DFT results

With r2SCAN, we obtain for a (101) film of Zr6C2N (about 10 Å thick ({301} on the underlying tetragonal axes)) a work function of 3.13 eV. Calculations on monoclinic Co2PdNi3(010) surface (#12) (11.4 Å film) with r2SCAN yield a work function of 4.31 eV. Calculations on tetragonal Th2NSbO(100) surface (#119) (12.0 Å film) with HSE06 (remark: doubtful) yield a work function of 3.23 eV. Calculations on hexagonal ZrTi6Sb6(10-11) surface (#191) (8.6 Å film) with r2SCAN yield a work function of 4.10 eV. Calculations on a neutral S antisite on the Te site (S_Te) (next to 2 Nb and 1 W) in a sheet of NbWS2Te2 (36-atom cell) with r2SCAN (remark: doubtful) yield a work function of 5.12 eV. With r2SCAN, we obtain for a sheet of WSnS4 (Cm) (4 layers) (remark: doubtful: the result may have an error that comes from the set-up or the analysis) a work function of 6.00 eV. Calculations on orthorhombic Ba6Mg2In(110) surface (#69) (11.2 Å film) with vdW-DF yield a work function of 1.09 eV. Calculations on the (100) surface of CaAgCuSi2 (I-4m2) (8.2 Å film) with SCAN+rVV10 yield a work function of 4.04 eV. With HSE06, we obtain for the (101) surface of CaGe3 (I4/mmm) (12.6 Å film) a work function of 4.14 eV. Calculations on hexagonal PdNi5(11-20) surface (#187) (3.8 Å film) with N12 yield a work function of 4.21 eV. Calculations on hexagonal Mg4IrPdIn2(11-20) surface (#187) (11.5 Å film) with r2SCAN yield a work function of 4.23 eV. With rMS-RPBEl, we obtain for tetragonal MgZrAg(101) surface (#129) (12.6 Å film) a work function of 3.27 eV.